{"formula": "splitting of surface-bound SiH2SiH2 into 2 surface-bound SiH2 fragments on silicon-terminated NbSi2(10-12)", "xc": "r²SCAN+rVV10//rev-vdW-DF2", "remark": "not checked against measurements; an adsorbate has partly split", "reaction energy (each species adsorbed separately) [eV]": -0.08}
{"formula": "clean Ru(0001)", "case": "reaction Ru(tmm)(CO)3 → C7H5O3Ru* + H* (by C-H scission; Ru(tmm)(CO)3 = tricarbonyl(trimethylenemethane)ruthenium) at a full inhibitor layer of iodoethane (bound by EtI → C2H4* + I* + ½ H2; 2.5 per nm²), surface cell area 1.57 nm²", "xc": "r²SCAN+rVV10", "remark": "not checked against measurements", "reaction energy (from the separated reactants to the adsorbed products) [eV]": 0.01}
{"formula": "the reaction BH3* → BH2* + H* on Mo(110) precovered with 2.9 (CH3)3CN per nm²", "case": "1.75 nm² cell", "xc": "r²SCAN+rVV10//rev-vdW-DF2", "remark": "not checked against measurements", "reaction energy (each species adsorbed separately) [eV]": -0.35}
{"formula": "surface reaction SiF2I* → SiF2* + I* on the Si-terminated PtSi(011) surface (axes b < a < c)", "xc": "optB88-vdW//rev-vdW-DF2", "remark": "not checked against measurements", "reaction energy (each species adsorbed separately) [eV]": -0.40}
{"formula": "Ge(001)-(2×1):H at an in-plane strain of −1.5%", "case": "reaction H* + H* → H2(g) (recombinative desorption; both atoms leave one Ge atom) with both atoms from the first of two neighbouring top atoms that aren't dimerised (GeH-H and GeH-H), 2.48 nm² supercell", "xc": "rev-vdW-DF2//r²SCAN+rVV10", "remark": "not checked against measurements", "reaction energy (to the separated products) [eV]": 0.54, "reaction energy (to the adsorbed products, before desorption) [eV]": 0.74}
{"formula": "Ir(CH2CHCH2)2(CH2CHCH)* dissociation into Ir(CH2CHCH2)2* and CH2CHCH* on the Al/Ir-terminated IrAl(110) surface", "xc": "r²SCAN+rVV10//rev-vdW-DF2", "remark": "this method puts whole depositions too far uphill; a bond is so stretched that an adsorbate may be little more than its pieces", "reaction energy (each species adsorbed separately) [eV]": 0.08}
{"formula": "clean Cu(111)", "case": "reaction [C5H9O2]* + HfCp(NMe2)3 → NMe2* + [C5H9O2]Hf(C5H5)(NMe2)2* (HfCp(NMe2)3 = (cyclopentadienyl)tris(dimethylamido)hafnium) at a full inhibitor layer of pivalic acid (bound by tBuCOOH → C5H9O2* + ½ H2; 3.4 per nm²), surface cell area 1.48 nm²", "xc": "r²SCAN+rVV10", "remark": "not checked against measurements; a surface atom is drawn up, over an unknown barrier", "reaction energy (from the separated reactants to the adsorbed products) [eV]": -0.08}
{"formula": "non-crystalline SiO2 with 4.1 surface OH groups per square nanometer", "case": "reaction [C2H3O2]* + Mo(PhEt)2 → [C2H3O2]Mo(PhEt)* + PhEt (Mo(PhEt)2 = bis(ethylbenzene)molybdenum) at a full inhibitor layer of acetic acid (bound by AcOH + OH* → C2H3O2* + H2O; 3.4 per nm²), surface cell area 1.45 nm²", "xc": "HSE06-D3(BJ)//r²SCAN+rVV10", "remark": "not checked against measurements; one patch of a glass that a learned potential made; the slab has a lower form", "reaction energy (from the separated reactants to the adsorbed products) [eV]": 0.70}
{"formula": "elementary step CH3CH* → CH3C* + H* on the N-terminated (10-11) surface of ε-phase TaN", "xc": "r²SCAN+rVV10//rev-vdW-DF2", "remark": "not checked against measurements", "reaction energy (each species adsorbed separately) [eV]": -0.73}
{"formula": "reaction Hf(N(CH3)2)2N* + H* → Hf(N(CH3)2)N* + HN(CH3)2* on Hf/N-terminated HfN(100)", "xc": "rev-vdW-DF2", "remark": "this method puts whole depositions too far uphill; the program warned about an electronic state", "reaction energy (each species adsorbed separately) [eV]": 1.51}
{"formula": "CoCl* → Co* + Cl* on Si-terminated CoSi2(111)", "xc": "optB88-vdW//rev-vdW-DF2", "remark": "this method puts whole depositions too far uphill", "reaction energy (each species adsorbed separately) [eV]": 0.01}
{"formula": "clean TiN(100)", "case": "reaction RuO4 → RuO3* + O* at a full inhibitor layer of thiophene (bound by thiophene → C4H3S* + ½ H2; 3.9 per nm²), less one molecule per cell,, surface cell area 1.78 nm²", "xc": "rev-vdW-DF2//r²SCAN+rVV10", "remark": "not checked against measurements; its electronic state is in doubt; other bonds change too", "reaction energy (from the separated reactants to the adsorbed products) [eV]": -5.59}
{"formula": "splitting of surface-bound SiCl3OC(CH3)(CHC(CH3)(O)) into surface-bound acac and SiCl3 fragments on the NiSi2(111) slab terminated by silicon", "case": "acac: acetylacetonate", "xc": "r²SCAN+rVV10//rev-vdW-DF2", "remark": "not checked against measurements; a lower, chelated state may have been missed", "reaction energy (each species adsorbed separately) [eV]": -0.13}
{"formula": "clean, stepped (001) surface of silicon (2×1, SB steps, rebonded edge)", "case": "reaction SiHCl3(g) → SiCl3* + H* (dissociative adsorption) at two neighbouring rebonded atoms at a step's foot (bare Si and bare Si), 4.73 nm² supercell", "xc": "RPBE//r²SCAN+rVV10", "remark": "not checked against measurements; a structure isn't fully relaxed; its electronic state is in doubt; the steps were kept buckled, though a level form with spins is lower in some methods", "reaction energy (from the separated reactants to the product) [eV]": -1.67}
{"formula": "the reaction Al(CH3)3Br* + TiBr3* → Al(CH3)2Br* + Ti(CH3)Br3* on Al-terminated Al3Ti(110)", "xc": "optB88-vdW//rev-vdW-DF2", "remark": "this method puts whole depositions too far uphill; the program warned about an electronic state; an adsorbate has partly split", "reaction energy (each species adsorbed separately) [eV]": -0.48}
{"formula": "step in which adsorbed AlI3 and adsorbed ScBr3 react to give adsorbed AlBrI3 and adsorbed ScBr2 on Al/Sc-terminated Al3Sc(111)", "xc": "rev-vdW-DF2", "remark": "this method puts whole depositions too far uphill", "reaction energy (each species adsorbed separately) [eV]": 1.55}
{"formula": "*WOBr3 → *WOBr2 + *Br over W(110)", "xc": "r²SCAN+rVV10//rev-vdW-DF2", "remark": "this method puts whole depositions too far uphill; a bond is so stretched that an adsorbate may be little more than its pieces", "reaction energy (each species adsorbed separately) [eV]": -0.46}
{"formula": "surface reaction CH3CH(CH3)NCHCHNC(CH3)CH3_ads → CH3CH(CH3)NCHCHNC(CH2)CH3_ads + H_ads on CoAl(110), Al/Co termination", "xc": "optB88-vdW//rev-vdW-DF2", "remark": "not checked against measurements", "reaction energy (each species adsorbed separately) [eV]": -0.60}
{"formula": "reaction Ir(Me-amd)(CO)2* → Ir(CH3NC(CH3)NCH2)(CO)2* + H* on Ir(111)", "case": "Me-amd: N,N'-dimethylacetamidinate", "xc": "optB88-vdW//rev-vdW-DF2", "remark": "this method puts whole depositions too far uphill", "reaction energy (each species adsorbed separately) [eV]": -0.21}
{"formula": "NH2/NH-terminated β-Si3N4(0001) (6.0 NH2/nm², 6.0 NH/nm²)", "case": "etch step (*N)2(*NH)SiCl + H2O(g) → (*N)2SiCl(OH)···*NH2 (H2O adding across the Si-N back bond (to *NH)), cell area 1.50 nm²", "xc": "HSE06-D3(BJ)//r²SCAN+rVV10", "remark": "not checked against measurements; other bonds change too; the product isn't quite the equation's", "reaction energy (from the separated reactants to the product) [eV]": -1.03}
{"formula": "the reaction CF3CHO* → CF3CO* + H* on Rh(211)", "xc": "rev-vdW-DF2", "remark": "not checked against measurements", "reaction energy (each species adsorbed separately) [eV]": -0.33}
{"formula": "hydroxylated m-ZrO2(-111) slab carrying 4.5 bridging OH per nm²", "case": "reaction [C2H3O2]* + Zr(NMe2)4 → NMe2* + [C2H3O2]Zr(NMe2)3* (Zr(NMe2)4 = tetrakis(dimethylamido)zirconium) at a full inhibitor layer of acetic acid (bound by AcOH + OH* → C2H3O2* + H2O; 4.5 per nm²), less one molecule per cell,, surface cell area 1.33 nm²", "xc": "ωB97M-V//r²SCAN+rVV10", "remark": "not checked against measurements; in the adsorbed product the ligand only bridges to the surface", "reaction energy (from the separated reactants to the adsorbed products) [eV]": -0.93}
{"formula": "reaction Ti(N(CH3)2)2* → Ti(N(CH3)2)* + N(CH3)2* on Si-terminated TiSi(210) (axes b < c < a)", "xc": "rev-vdW-DF2", "remark": "this method puts whole depositions too far uphill", "reaction energy (each species adsorbed separately) [eV]": 1.02}
{"formula": "CH3C(CH)NC* dissociation into CH3CCH* and CN* on the Co/Si-terminated CoSi(100) surface", "xc": "rev-vdW-DF2", "remark": "not checked against measurements", "reaction energy (each species adsorbed separately) [eV]": 0.43}
{"formula": "dissociation of Ni(CH3N(CH3)CH2CHN(CH3)CH3)Cl2* into NiCl2* and CH3N(CH3)CH2CHN(CH3)CH3* on Al/Ni-terminated NiAl(110)", "xc": "RPBE//rev-vdW-DF2", "remark": "this method puts whole depositions too far uphill", "reaction energy (each species adsorbed separately) [eV]": -0.24}
{"formula": "amorphous WO3 with 4.1 OH/nm² (model of the native oxide on W)", "case": "reaction Ru(tmm)(CO)3 → Ru(tmm)(CO)2* + CO (Ru(tmm)(CO)3 = tricarbonyl(trimethylenemethane)ruthenium) at a full inhibitor layer of acetic acid (bound by AcOH + OH* → C2H3O2* + H2O; 3.4 per nm²), surface cell area 1.46 nm²", "xc": "optB88-vdW//r²SCAN+rVV10", "remark": "not checked against measurements; one patch of a glass that a learned potential made", "reaction energy (from the separated reactants to the adsorbed products) [eV]": 0.30, "reaction energy (from the separated reactants to the separated products) [eV]": 0.68}
{"formula": "clean GaN(10-10) with one Al atom substituted at the nearest same-type surface site not bonded to the reaction site", "case": "reaction NH3(g) → NH2* + H* (dissociative adsorption; NH2 goes to the Ga atom and H to the N atom) at two bonded surface atoms (bare Ga and bare N), 1.32 nm² supercell", "xc": "rev-vdW-DF2//r²SCAN+rVV10", "remark": "not checked against measurements", "reaction energy (from the separated reactants to the product) [eV]": -1.94}
{"formula": "Si2N2O in non-crystalline form", "case": "reaction Si-N + NH3 → Si-NH2 + H-N of one molecule with one Si-N bond, 3-bond average, typical sites", "xc": "r²SCAN+rVV10", "remark": "this method missed its lab check on reaction energies; a learned potential made the glass; at some sites the attacked bond doesn't fully break", "reaction energy (from the free gas and the empty glass, negative if favourable) [eV]": 1.65}
{"formula": "decomposition of surface-bound SiI2N(CH3)2 to surface-bound N(CH3)2 and SiI2 on silicon-terminated TaSi2(10-12)", "xc": "r²SCAN+rVV10//rev-vdW-DF2", "remark": "not checked against measurements", "reaction energy (each species adsorbed separately) [eV]": 0.02}
{"formula": "dissociation of adsorbed SiHI into adsorbed SiH and I on Ni/Si-terminated NiSi(010) (b < a < c setting)", "xc": "r²SCAN+rVV10//rev-vdW-DF2", "remark": "not checked against measurements", "reaction energy (each species adsorbed separately) [eV]": -0.33}
{"formula": "SiH2CH3* → CH3* + SiH2* on Si-terminated RhSi(011) (MnP type, lattice parameters b < a < c)", "xc": "rev-vdW-DF2", "remark": "not checked against measurements", "reaction energy (each species adsorbed separately) [eV]": -0.09}
{"formula": "non-crystalline Ta2O5 with 4.7 surface OH groups per square nanometer", "case": "reaction O-H* + Ru(EtCp)2 → O-Ru(EtCp)* + EtCpH (Ru(EtCp)2 = bis(ethylcyclopentadienyl)ruthenium) at a full inhibitor layer of bis(dimethylamino)dimethylsilane (bound by SiMe2(NMe2)2 + H* → SiC4H12N* + C2H7N; 3.1 per nm²), less one molecule per cell,, surface cell area 1.27 nm²", "xc": "rev-vdW-DF2//r²SCAN+rVV10", "remark": "not checked against measurements; one patch of a glass that a learned potential made; the slab has a lower form", "reaction energy (from the separated reactants to the adsorbed products) [eV]": 0.90, "reaction energy (from the separated reactants to the separated products) [eV]": 2.17}